Computed values

ferroelectric orthorhombic hafnium dioxide, La–vacancy defect pair (LaHf–VO), charge 0, spin 1/2, on the O site with 3 Hf at a mean 2.10 Å, about C1 symmetry, nucleus: Hf with 6 O at 2.04 to 2.20 Å, with the most spin by DD-PBE0 on HSE06 geometries (remark: the electron may be partly the host's own) -> ∫(ρ↑ − ρ↓) dV over the atom's Voronoi cell 0.263 electrons
4H-carborundum, Ga–C defect pair (Ga_{Si}–C_{i}), 4H polytype, charge 0, spin 1/2, on the quasi-cubic site of Si, about Cs symmetry, nucleus: Si with 4 C at 1.79 to 1.86 Å, 1.79 Å from the atom with the most spin, mean of 2 alike by PBEsol on HSE06 geometries -> ∫(ρ↑ − ρ↓) dV over the atom's Voronoi cell 0.049 electrons
elemental silicon, Zn–Li defect pair (Zn_{Si}–Li_{i}), charge 0, spin 1/2, about C1 symmetry, nucleus: Si with 4 Si at 2.36 to 2.37 Å, 7.69 Å from the atom with the most spin by DFT-HSE06 (remark: probably depends on the cell's size) -> ∫(ρ↑ − ρ↓) dV over the atom's Voronoi cell 0.024 electrons, s-projected spin magnetization within the atom's PAW sphere 0.001 electrons, PAW-sphere p spin population of the atom 0.010 electrons, d-projected spin magnetization within the atom's PAW sphere 0.001 electrons